Simulation summary

| Formula | Space group | Case | Functional | Remark | Result | observed |
|---|---|---|---|---|---|---|
| AuIn2 | I4/mcm | - | PET-OMat-S (machine-learned potential) | doubtful: it relaxed to a cell whose proportions differ from the given one's by over 8% | C44 10.33 GPa; Poisson's ratio (Voigt–Reuss–Hill average) 0.407; vL (polycrystal) 2.592 km/s; transverse acoustic velocity vT in polycrystalline form 1.025 km/s; θD from elastic constants 120.5 K | AuIn2 (CaF2 type, Fm-3m): Debye temperature = 187 K (calorimetric, from 1.4-4.2 K heat capacity, low-temperature calorimetry) |
| triclinic MnAg2Cl5 | #1 | neutral Mn-on-Ag antisite (4-fold site), 32-atom cell | DFT-PBEsol | - | total spin magnetic moment of the cell 22 μB; maximum atom-resolved spin moment 4.353 μB | - |